1. Mo(110) surface with a 1/2 ML (2×1) oxygen overlayer in threefold sites, surface Mo atom (bonded to O and 10 Mo, and to C and Ru of the adsorbate; 1.2 Å below the adsorbate-free surface's top heavy atom; one of 2 alike) beside reacted tricarbonyl(2,3-dimethylbutadiene)ruthenium (split into C8H10O2Ru (on Mo and O) and CO (on Mo)), surface coverage 0.89 nm⁻²: r²SCAN ΔSCF on r²SCAN+rVV10 geometries (remark: its lab check passed, but had no case like this; other products may be lower) BE(Mo 3d5/2) relative to the Fermi edge with single-line experimental calibration 227.91 eV, Mo 3d5/2 chemical shift referenced to the substrate's own Mo 3d5/2 line 0.01 eV, Mo 3d5/2 XPS shift due to initial-state effects, measured from the substrate's own peak 0.05 eV, core-hole screening contribution to the Mo 3d5/2 BE shift relative to the substrate signal -0.04 eV